First-principles data

[ωB97M-V//ωB97X-D3(BJ)] gas-phase dissociative electron attachment e⁻ + SiHMe2Cl → SiHMeCl + CH3⁻ (remark: not checked against measurements): 0 K thermochemical limit for the reaction = 3.95 eV